BiSc4Te3 (P63/mmc) / r2SCAN+rVV10 / mean surface energy of the equilibrium shape: 0.86 J/m² / share of the equilibrium shape on its main form of face: 41 % / flatness of the equilibrium shape: 1 / elongation of the equilibrium shape: 1.19 / sphericity of the equilibrium shape: 0.94 / formation energy of a 5 nm particle: -1.064 eV per atom
rhombohedral Th2CN (R-3m) / r2SCAN+rVV10 / mean surface energy of the equilibrium shape: 1.26 J/m² / flatness of the equilibrium shape: 1.04 / elongation of the equilibrium shape: 1 / formation energy of a 5 nm particle: -0.938 eV per atom